Relaxed structures from a DFT study of Ge on Al's site at the Sb core of the 90° Shockley partial in AlSb (F-43m)

They can include metastable forms and reference structures, such as a clean host or a free molecule. Learned potentials proposed many of the starting structures, and made any amorphous part.

The defect in the dipole's cell (Al287GeSb288, net moment 1 μB), relaxed in r2SCAN:
576
Lattice="21.3824 -21.4636 0.0156 23.9224 21.4636 -0.0279 0 0 17.4789" pbc="T T T"
Sb 22.247 -18.338 0.011
Al 24.747 -17.434 0.015
Sb 24.635 -14.757 0.011
Sb 17.072 -14.745 0.009
Al 19.602 -13.85 0.013
Al 27.124 -13.818 0.006
Sb 11.96 -11.172 0.02
Sb 19.565 -11.168 0.012
Sb 27.091 -11.153 0.006
Al 22.093 -10.28 0.011
Sb 22.129 -7.6 0.014
Sb 29.623 -7.613 0.006
Al 9.373 -6.668 0.018
Al 17.098 -6.689 0.005
Al 24.653 -6.702 0.011
Al 32.133 -6.746 0.03
Sb 32.191 -4.062 0.029
Sb 9.278 -3.99 0.02
Sb 17.229 -4.013 0.002
Sb 24.786 -4.02 0.014
Al 4.177 -3.12 0.012
Al 19.796 -3.125 0.011
Al 27.314 -3.119 0.007
Sb 20.176 -0.465 0.013
Al 1.234 0.453 0.022
Al 22.706 0.459 0.006
Sb 23.023 3.125 0.008
Sb 38.59 3.085 0
Sb 15.631 3.264 -0.003
Al 25.554 4.044 0.001
Al 41.113 4.038 -0.015
Al 18.122 4.083 0.009
Sb 18.199 6.737 0.01
Sb 25.685 6.717 0.007
Sb 33.329 6.658 0.024
Al 20.698 7.618 0.004
Al 28.225 7.594 0.014
Al 35.876 7.583 -0.004
Sb 13.21 10.257 -0.01
Sb 20.725 10.284 0.005
Sb 28.267 10.276 0.006
Al 15.721 11.104 0.018
Al 23.227 11.19 -0.003
Al 30.8 11.174 0.015
Sb 15.701 13.758 0.049
Sb 23.189 13.864 -0.01
Sb 30.773 13.859 -0.003
Al 18.186 14.671 -0.018
Al 25.7 14.761 -0.011
Sb 25.585 17.437 -0.023
Sb 3.785 -0.454 0.093
Al 8.662 0.431 0.065
Al 33.312 3.958 0.067
Al 34.722 -3.295 0.177
Al 15.091 0.676 0.326
Sb 35.251 -0.68 0.626
Al 12.729 0.663 1.409
Sb 37.87 -0.667 1.927
Sb 13.324 -3.892 2.022
Al 13.263 -6.597 2.119
Al 26.503 0.48 2.119
Al 42.797 0.475 2.146
Sb 11.937 3.172 2.062
Al 7.067 4.078 2.142
Al 9.474 7.634 2.124
Sb 18.487 -18.322 2.189
Al 21.001 -17.419 2.196
Sb 20.874 -14.746 2.194
Sb 28.365 -14.723 2.173
Al 15.76 -13.883 2.195
Al 23.388 -13.854 2.194
Sb 15.753 -11.181 2.189
Sb 23.347 -11.178 2.192
Sb 30.826 -11.176 2.173
Al 33.342 -10.351 2.188
Al 18.295 -10.276 2.199
Al 25.856 -10.275 2.195
Al 10.696 -10.235 2.211
Sb 33.331 -7.701 2.199
Sb 18.336 -7.587 2.206
Sb 25.887 -7.6 2.194
Sb 10.709 -7.521 2.2
Al 20.881 -6.701 2.201
Al 28.4 -6.721 2.192
Sb 5.495 -3.996 2.206
Sb 21.019 -4.02 2.209
Sb 28.509 -4.039 2.191
Al 38.269 -3.306 2.17
Al 31.026 -3.183 2.237
Al 15.969 -3.067 2.165
Al 23.565 -3.113 2.197
Al 8.021 -3.041 2.244
Sb 31.398 -0.491 2.195
Sb 23.938 -0.446 2.195
Al 19.04 0.444 2.224
Sb 4.607 3.116 2.183
Sb 19.292 3.118 2.194
Sb 26.824 3.14 2.179
Al 37.201 3.907 2.183
Al 21.798 4.031 2.194
Al 29.399 3.986 2.168
Al 14.381 4.151 2.154
Sb 37.139 6.622 2.174
Sb 21.923 6.704 2.19
Sb 29.509 6.677 2.196
Sb 14.448 6.793 2.188
Al 16.961 7.606 2.195
Al 24.434 7.617 2.19
Al 32.065 7.557 2.225
Sb 16.973 10.261 2.206
Sb 24.481 10.294 2.185
Sb 32.092 10.266 2.199
Al 19.468 11.16 2.189
Al 27.003 11.193 2.186
Sb 19.43 13.827 2.184
Sb 26.98 13.874 2.178
Al 21.921 14.741 2.175
Al 29.506 14.785 2.184
Sb 21.803 17.414 2.16
Al 24.291 18.329 2.16
Sb 23.934 21.001 2.168
Al 35.841 -6.894 2.272
Sb 16.547 -0.447 2.259
Al 5.106 0.46 2.252
Sb 34.554 3.06 2.289
Sb 35.824 -4.255 2.362
Sb 7.708 -0.368 2.414
Al 33.902 0.47 2.584
Sb 12.771 -0.406 3.939
Al 38.908 0.448 4.224
Sb 14.505 -7.523 4.34
Al 12.166 -3.003 4.266
Sb 41.498 -0.461 4.269
Sb 15.549 3.112 4.317
Al 41.105 4.027 4.34
Al 10.737 4.12 4.271
Sb 10.72 6.777 4.297
Sb 25.565 17.421 4.347
Al 20.549 18.334 4.337
Sb 22.256 -18.333 4.38
Al 24.757 -17.431 4.384
Sb 17.069 -14.757 4.374
Sb 24.632 -14.759 4.379
Al 19.6 -13.859 4.377
Al 27.131 -13.861 4.374
Sb 11.956 -11.195 4.387
Sb 19.569 -11.178 4.377
Sb 27.081 -11.192 4.376
Al 22.096 -10.285 4.377
Al 29.585 -10.316 4.364
Al 14.486 -10.234 4.365
Sb 29.583 -7.658 4.378
Sb 22.138 -7.605 4.378
Al 32.098 -6.852 4.385
Al 17.07 -6.659 4.387
Al 24.66 -6.698 4.378
Al 9.454 -6.544 4.389
Sb 32.127 -4.211 4.403
Sb 39.485 -4.103 4.391
Sb 17.169 -3.97 4.398
Sb 24.794 -4.017 4.377
Sb 9.484 -3.812 4.393
Al 4.148 -3.132 4.378
Al 19.759 -3.108 4.387
Al 27.33 -3.139 4.385
Sb 3.78 -0.461 4.374
Sb 27.627 -0.433 4.367
Al 15.27 0.425 4.417
Ge 30.185 0.411 4.397
Al 1.255 0.462 4.353
Al 22.701 0.46 4.396
Sb 23.035 3.127 4.375
Sb 30.64 3.083 4.405
Sb 38.561 3.108 4.354
Sb 8.242 3.257 4.36
Al 18.05 4.007 4.37
Al 25.567 4.041 4.37
Sb 33.312 6.614 4.437
Sb 18.167 6.68 4.378
Sb 25.699 6.72 4.369
Al 13.213 7.646 4.369
Al 20.671 7.583 4.373
Al 28.236 7.614 4.369
Al 35.869 7.552 4.371
Sb 13.206 10.294 4.375
Sb 20.71 10.255 4.369
Sb 28.292 10.303 4.365
Al 15.728 11.107 4.4
Al 23.212 11.171 4.37
Al 30.829 11.22 4.373
Sb 15.713 13.754 4.436
Sb 23.177 13.847 4.361
Sb 30.84 13.927 4.361
Al 18.184 14.692 4.377
Al 25.686 14.747 4.359
Al 34.59 -3.311 4.527
Sb 20.148 -0.446 4.458
Al 33.315 3.897 4.503
Al 8.826 0.667 4.698
Sb 34.257 -0.706 4.921
Al 11.185 0.654 5.785
Sb 11.911 3.168 6.437
Sb 15.768 -11.157 6.545
Sb 30.833 -11.178 6.546
Al 13.258 -6.6 6.546
Sb 13.313 -3.892 6.54
Al 30.965 -3.182 6.545
Sb 31.49 -0.562 6.497
Sb 37.957 -0.509 6.484
Al 42.779 0.459 6.463
Al 14.403 4.039 6.514
Sb 14.434 6.708 6.535
Al 9.483 7.625 6.498
Al 27 11.175 6.549
Sb 19.439 13.8 6.548
Sb 26.969 13.854 6.541
Al 21.921 14.746 6.543
Al 29.492 14.757 6.54
Sb 21.806 17.425 6.526
Al 24.297 18.338 6.53
Sb 23.958 21.015 6.508
Sb 18.463 -18.334 6.556
Al 20.985 -17.433 6.563
Sb 20.863 -14.756 6.566
Sb 28.364 -14.716 6.574
Al 23.38 -13.865 6.566
Al 15.795 -13.846 6.559
Sb 23.337 -11.187 6.565
Al 18.308 -10.271 6.559
Al 25.846 -10.285 6.558
Al 33.34 -10.323 6.576
Al 10.696 -10.24 6.571
Sb 33.335 -7.672 6.585
Sb 18.348 -7.591 6.555
Sb 25.87 -7.613 6.566
Sb 10.708 -7.527 6.569
Al 35.843 -6.843 6.63
Al 20.889 -6.706 6.56
Al 28.383 -6.741 6.565
Sb 28.473 -4.072 6.582
Sb 5.469 -4.031 6.553
Sb 21.023 -4.03 6.555
Al 38.233 -3.191 6.56
Al 7.982 -3.065 6.558
Al 23.566 -3.122 6.562
Al 15.925 -3.036 6.605
Sb 23.932 -0.457 6.559
Al 4.894 0.45 6.601
Al 18.827 0.45 6.628
Al 26.448 0.496 6.584
Sb 4.602 3.127 6.558
Sb 19.266 3.107 6.559
Sb 26.802 3.152 6.568
Al 21.786 4.015 6.557
Al 29.362 4.023 6.593
Al 37.27 4.003 6.574
Al 7.071 4.087 6.572
Sb 21.917 6.693 6.557
Sb 29.493 6.705 6.556
Sb 37.188 6.69 6.554
Al 16.94 7.576 6.563
Al 24.432 7.602 6.555
Al 32.045 7.587 6.594
Sb 16.966 10.238 6.582
Sb 24.478 10.28 6.551
Sb 32.085 10.286 6.564
Al 19.466 11.135 6.555
Sb 35.816 -4.194 6.691
Sb 7.381 -0.445 6.655
Sb 34.735 3.05 6.691
Sb 16.217 -0.365 6.775
Al 35.497 0.462 6.937
Sb 11.153 -0.431 8.298
Al 11.796 -3.03 8.626
Al 39.176 0.45 8.62
Al 30.181 0.458 8.635
Al 10.749 4.103 8.635
Sb 22.248 -18.338 8.75
Sb 17.07 -14.745 8.749
Al 27.124 -13.817 8.745
Sb 27.092 -11.152 8.745
Al 14.496 -10.265 8.735
Al 22.09 -10.282 8.75
Al 29.604 -10.281 8.73
Sb 14.539 -7.571 8.708
Sb 29.624 -7.612 8.747
Al 17.094 -6.693 8.743
Sb 39.484 -4.132 8.717
Sb 17.225 -4.016 8.739
Al 19.791 -3.129 8.746
Sb 20.166 -0.468 8.74
Sb 27.639 -0.453 8.745
Sb 41.674 -0.47 8.692
Al 22.691 0.458 8.731
Sb 8.306 3.12 8.724
Sb 23.02 3.124 8.746
Sb 30.663 3.103 8.744
Sb 38.588 3.088 8.748
Sb 15.633 3.263 8.736
Al 41.112 4.04 8.727
Al 18.125 4.079 8.747
Sb 18.201 6.734 8.749
Sb 25.684 6.716 8.746
Sb 10.713 6.757 8.68
Al 13.219 7.603 8.718
Al 20.701 7.616 8.744
Al 28.223 7.596 8.749
Al 35.865 7.572 8.737
Sb 13.213 10.255 8.727
Sb 20.726 10.282 8.744
Sb 28.266 10.278 8.739
Al 23.229 11.187 8.736
Sb 23.19 13.862 8.728
Sb 30.773 13.859 8.734
Al 18.186 14.671 8.727
Al 25.7 14.759 8.727
Sb 25.586 17.435 8.716
Al 20.553 18.312 8.718
Al 24.747 -17.434 8.754
Sb 24.636 -14.757 8.75
Al 19.601 -13.851 8.752
Sb 11.956 -11.18 8.76
Sb 19.562 -11.17 8.75
Sb 22.122 -7.604 8.753
Al 9.372 -6.669 8.756
Al 24.644 -6.706 8.752
Al 32.131 -6.737 8.756
Sb 32.183 -4.056 8.753
Sb 9.279 -3.99 8.758
Sb 24.765 -4.028 8.757
Al 4.177 -3.12 8.751
Al 27.284 -3.119 8.752
Sb 3.787 -0.454 8.832
Al 8.662 0.431 8.803
Al 1.237 0.453 8.762
Al 33.284 3.922 8.816
Al 25.552 4.043 8.758
Sb 33.321 6.633 8.769
Al 15.718 11.118 8.765
Al 30.799 11.173 8.752
Sb 15.694 13.777 8.804
Al 34.708 -3.279 8.924
Al 15.095 0.674 9.062
Sb 35.222 -0.667 9.413
Al 12.732 0.662 10.146
Sb 37.87 -0.661 10.656
Sb 13.324 -3.891 10.761
Sb 11.939 3.171 10.8
Sb 18.489 -18.321 10.929
Al 21.003 -17.419 10.935
Sb 20.874 -14.746 10.933
Sb 28.366 -14.724 10.912
Al 15.753 -13.889 10.934
Al 23.388 -13.856 10.933
Sb 15.748 -11.186 10.929
Sb 23.344 -11.18 10.931
Sb 30.828 -11.176 10.91
Al 33.345 -10.351 10.921
Al 18.29 -10.281 10.937
Al 25.853 -10.277 10.933
Al 10.695 -10.232 10.948
Sb 33.333 -7.701 10.923
Sb 18.329 -7.592 10.945
Sb 25.88 -7.605 10.933
Sb 10.709 -7.519 10.938
Al 20.872 -6.706 10.94
Al 28.392 -6.72 10.927
Al 13.263 -6.596 10.857
Sb 5.497 -3.996 10.944
Sb 21.001 -4.026 10.949
Sb 28.489 -4.043 10.928
Al 38.258 -3.299 10.915
Al 30.998 -3.165 10.939
Al 15.969 -3.068 10.904
Al 23.541 -3.116 10.94
Sb 31.295 -0.488 10.854
Sb 23.858 -0.446 10.944
Al 26.395 0.479 10.914
Al 42.813 0.477 10.892
Sb 4.608 3.116 10.921
Sb 19.293 3.114 10.933
Sb 26.818 3.136 10.933
Al 37.179 3.894 10.925
Al 21.799 4.026 10.937
Al 29.397 4.013 10.941
Al 7.068 4.077 10.881
Al 14.383 4.15 10.893
Sb 37.131 6.613 10.915
Sb 21.925 6.7 10.93
Sb 29.498 6.697 10.934
Sb 14.449 6.793 10.928
Al 9.475 7.634 10.863
Al 16.963 7.604 10.934
Al 24.436 7.616 10.932
Sb 16.975 10.259 10.944
Sb 24.482 10.294 10.924
Sb 32.092 10.269 10.936
Al 19.47 11.157 10.929
Al 27.005 11.192 10.924
Sb 19.433 13.825 10.925
Sb 26.982 13.873 10.916
Al 21.924 14.738 10.916
Al 29.507 14.785 10.922
Sb 21.808 17.411 10.902
Al 24.296 18.327 10.9
Sb 23.945 20.999 10.911
Al 35.831 -6.859 11.027
Al 8.023 -3.041 10.982
Sb 16.549 -0.448 10.998
Al 19.044 0.441 10.964
Al 5.107 0.46 10.992
Sb 34.528 3.028 11.048
Al 32.059 7.561 10.963
Sb 35.794 -4.208 11.136
Sb 7.708 -0.368 11.153
Al 33.759 0.448 11.34
Sb 12.775 -0.405 12.679
Al 38.915 0.453 12.946
Al 12.167 -3.002 13.006
Sb 41.501 -0.461 13.005
Al 30.095 0.46 13.018
Al 10.737 4.12 13.009
Sb 10.72 6.776 13.036
Sb 22.257 -18.334 13.119
Al 24.758 -17.433 13.124
Sb 17.068 -14.756 13.112
Sb 24.63 -14.762 13.118
Al 19.599 -13.86 13.116
Al 27.13 -13.865 13.112
Sb 11.96 -11.184 13.125
Sb 19.566 -11.18 13.116
Sb 27.077 -11.199 13.113
Al 22.093 -10.289 13.116
Al 29.58 -10.326 13.101
Al 14.488 -10.229 13.104
Sb 29.573 -7.672 13.111
Sb 22.13 -7.611 13.117
Sb 14.506 -7.52 13.08
Al 32.092 -6.889 13.112
Al 17.07 -6.658 13.128
Al 24.649 -6.705 13.115
Al 9.455 -6.542 13.128
Sb 32.083 -4.252 13.101
Sb 39.485 -4.102 13.127
Sb 17.165 -3.97 13.14
Sb 24.775 -4.029 13.115
Sb 9.485 -3.81 13.133
Al 4.151 -3.133 13.118
Al 19.754 -3.109 13.132
Al 27.294 -3.125 13.11
Sb 3.784 -0.462 13.116
Sb 27.585 -0.453 13.096
Al 1.26 0.462 13.096
Sb 15.55 3.111 13.058
Sb 23.033 3.126 13.122
Sb 30.66 3.095 13.139
Sb 38.563 3.112 13.088
Sb 8.243 3.257 13.099
Al 18.052 4.003 13.11
Al 25.566 4.044 13.115
Al 41.107 4.03 13.077
Sb 18.169 6.676 13.115
Sb 25.698 6.724 13.114
Al 13.213 7.647 13.107
Al 20.673 7.58 13.113
Al 28.234 7.623 13.113
Al 35.872 7.567 13.108
Sb 13.205 10.297 13.113
Sb 20.713 10.252 13.108
Sb 28.291 10.311 13.107
Al 15.727 11.105 13.135
Al 23.215 11.17 13.109
Al 30.829 11.225 13.111
Sb 23.181 13.845 13.101
Sb 30.841 13.93 13.1
Al 18.185 14.692 13.116
Al 25.689 14.745 13.099
Sb 25.569 17.419 13.087
Al 20.55 18.334 13.075
Sb 20.131 -0.447 13.212
Al 15.275 0.424 13.158
Al 22.677 0.461 13.161
Al 33.287 3.935 13.233
Sb 33.321 6.641 13.173
Sb 15.714 13.753 13.17
Al 34.51 -3.309 13.313
Al 8.826 0.666 13.437
Sb 34 -0.686 13.828
Al 11.186 0.654 14.524
Sb 31.364 -0.663 15.079
Sb 37.92 -0.508 15.184
Al 42.776 0.46 15.201
Sb 11.911 3.168 15.177
Al 9.482 7.623 15.238
Sb 23.956 21.015 15.248
Sb 18.464 -18.334 15.293
Al 20.986 -17.433 15.302
Sb 20.862 -14.757 15.305
Sb 28.364 -14.717 15.314
Al 23.379 -13.867 15.305
Al 15.8 -13.84 15.298
Sb 15.771 -11.151 15.284
Sb 23.334 -11.191 15.304
Sb 30.831 -11.18 15.285
Al 18.311 -10.269 15.299
Al 25.843 -10.293 15.297
Al 33.338 -10.324 15.317
Al 10.697 -10.234 15.309
Sb 33.329 -7.671 15.326
Sb 18.35 -7.589 15.295
Sb 25.863 -7.622 15.302
Sb 10.709 -7.523 15.309
Al 28.375 -6.759 15.299
Al 20.89 -6.704 15.301
Al 13.259 -6.597 15.287
Sb 28.445 -4.092 15.301
Sb 5.471 -4.031 15.294
Sb 21.025 -4.029 15.3
Sb 13.314 -3.89 15.281
Al 30.958 -3.295 15.279
Al 38.224 -3.191 15.288
Al 7.984 -3.065 15.298
Al 23.567 -3.119 15.303
Al 15.925 -3.036 15.348
Sb 23.933 -0.454 15.319
Al 4.896 0.45 15.343
Al 26.454 0.484 15.298
Sb 4.602 3.126 15.298
Sb 19.265 3.108 15.303
Sb 26.815 3.146 15.304
Al 14.402 4.04 15.254
Al 21.784 4.016 15.299
Al 29.377 4.034 15.295
Al 37.281 4.017 15.309
Al 7.071 4.086 15.311
Sb 14.433 6.709 15.274
Sb 21.917 6.694 15.299
Sb 29.492 6.714 15.303
Sb 37.194 6.702 15.29
Al 16.941 7.572 15.299
Al 24.432 7.605 15.296
Al 32.043 7.6 15.328
Sb 16.968 10.231 15.314
Sb 24.478 10.282 15.293
Sb 32.085 10.296 15.303
Al 19.467 11.134 15.292
Al 27.001 11.176 15.293
Sb 19.441 13.799 15.285
Sb 26.97 13.855 15.284
Al 21.923 14.746 15.281
Al 29.493 14.757 15.281
Sb 21.809 17.424 15.263
Al 24.299 18.338 15.269
Al 35.841 -6.857 15.362
Sb 35.81 -4.205 15.42
Sb 7.382 -0.445 15.395
Al 18.823 0.451 15.382
Sb 34.741 3.087 15.414
Sb 16.215 -0.364 15.521
Al 35.481 0.496 15.683
Sb 11.153 -0.431 17.037
Al 39.143 0.437 17.341
Sb 14.542 -7.567 17.449
Sb 39.484 -4.13 17.444
Al 11.795 -3.029 17.367
Sb 27.77 -0.457 17.416
Sb 41.653 -0.469 17.421
Al 30.35 0.462 17.402
Al 10.748 4.103 17.375
Sb 10.712 6.757 17.421
Al 14.501 -10.259 17.475
Al 29.604 -10.282 17.47
Sb 8.305 3.12 17.465
Sb 30.702 3.116 17.452
Al 13.217 7.604 17.458
Al 20.552 18.314 17.45
